crystal, space group, method, result, expt.
chalcopyrite zinc germanium phosphide, -, r2SCAN meta-GGA, density 4.178 g cm⁻³; average nearest-neighbor distance 2.339 Å; a 5.444 Å; lattice parameter c 10.72 Å; average bond length from P to its 4 closest atoms 2.346 Å, "density 4.12 g/cm³ (single crystal), a = 5.465, c = 10.771 Å (chalcopyrite, 298 K)"
Sr3CaHf2Sn2O12, P-4, DFT (PBEsol), density 6.866 g cm⁻³; average nearest-neighbor distance 2.152 Å; a 5.668 Å; lattice parameter c 8.200 Å; average bond length from Sr to its 8 closest atoms 2.708 Å; average bond length from Ca to its 8 closest atoms 2.665 Å, -
ScCrFeCoO6, R3, DFT (PBEsol), density 5.266 g cm⁻³; average nearest-neighbor distance 1.938 Å; a 5.030 Å; lattice parameter c 13.29 Å; average bond length from Cr to its 6 closest atoms 1.967 Å; average bond length from Sc to its 6 closest atoms 2.105 Å, -
HfZrGe2O8, Pm, DFT (PBE), density 6.280 g cm⁻³; average nearest-neighbor distance 1.852 Å; a 5.625 Å; lattice constant b 3.722 Å; lattice parameter c 7.025 Å; angle β between the conventional lattice vectors a and c 102.5 °, -
MgCdCr4Se8, F-43m, DFT (PBEsol), density 5.381 g cm⁻³; average nearest-neighbor distance 2.523 Å; a 10.64 Å; average bond length from Cd to its 4 closest atoms 2.589 Å; average bond length from Mg to its 4 closest atoms 2.553 Å, -
Sn4TeSe3, Pm-3m, DFT (PBE), density 5.991 g cm⁻³; average nearest-neighbor distance 3.075 Å; a 6.150 Å; average bond length from Te to its 6 closest atoms 3.075 Å; average bond length from Se to its 6 closest atoms 3.075 Å, -
In6P3SbAs2, P31m, DFT (PBEsol), density 5.260 g cm⁻³; average nearest-neighbor distance 2.589 Å; a 7.392 Å; lattice parameter c 7.027 Å; average bond length from As to its 4 closest atoms 2.612 Å; average bond length from Sb to its 4 closest atoms 2.776 Å, -
BaSrSi12, Amm2, DFT-LDA, density 3.518 g cm⁻³; average nearest-neighbor distance 2.488 Å; a 11.65 Å; lattice constant b 4.460 Å; lattice parameter c 10.21 Å; average bond length from Sr to its 18 closest atoms 3.357 Å, -
In4GaSb4As, Imm2, r2SCAN meta-GGA, density 5.571 g cm⁻³; average nearest-neighbor distance 2.709 Å; a 4.515 Å; lattice constant b 22.67 Å; lattice parameter c 6.355 Å; average bond length from As to its 4 closest atoms 2.634 Å, -
calcium magnesium silicide, F-43m, DFT (PBE), density 2.002 g cm⁻³; average nearest-neighbor distance 2.920 Å; average bond length from Mg to its 4 closest atoms 2.920 Å; average bond length from Ca to its 4 closest atoms 2.920 Å, -
Ni6Cu2AgIn3, P-6m2, DFT (PBEsol), density 8.440 g cm⁻³; average nearest-neighbor distance 2.504 Å; a 4.904 Å; lattice parameter c 8.798 Å; average bond length from Ag to its 13 closest atoms 2.918 Å; average bond length from Cu to its 13 closest atoms 3.010 Å, -
CsPbBrCl2, P4/mmm, DFT (PBEsol), density 4.396 g cm⁻³; average nearest-neighbor distance 3.066 Å; average bond length from Br to its 2 closest atoms 2.945 Å; average bond length from Cl to its 2 closest atoms 2.806 Å, -
Sr2Pd3Pt, R-3m, r2SCAN meta-GGA, density 9.450 g cm⁻³; average nearest-neighbor distance 2.929 Å; a 5.562 Å; lattice parameter c 13.57 Å; average bond length from Pt to its 6 closest atoms 2.773 Å; average bond length from Pd to its 6 closest atoms 2.779 Å, -
ZnCdTi3O8, R3m, r2SCAN meta-GGA, density 4.766 g cm⁻³; average nearest-neighbor distance 1.966 Å; a 6.036 Å; lattice parameter c 14.89 Å; average bond length from Zn to its 4 closest atoms 2.013 Å; average bond length from Cd to its 4 closest atoms 2.120 Å, -
Ba3CaF4Cl4, I4mm, DFT (PBE), density 4.061 g cm⁻³; average nearest-neighbor distance 2.708 Å; a 6.125 Å; lattice parameter c 14.60 Å; average bond length from Ca to its 4 closest atoms 2.312 Å; average bond length from Ba to its 4 closest atoms 2.700 Å, -
Na2Li, P-3m1, DFT (PBEsol), density 0.949 g cm⁻³; average nearest-neighbor distance 3.337 Å; a 5.581 Å; lattice parameter c 6.863 Å; average bond length from Li to its 8 closest atoms 3.414 Å; average bond length from Na to its 8 closest atoms 3.427 Å, -